DFT results

| compound | space group | system | method | remark | γ_surf [J/m2] |
|---|---|---|---|---|---|
| La5Se4S | I4/mmm | (110) surface, 12.0 Å film | HSE06 | doubtful: it includes the strain energy of another functional's geometry | 0.51 |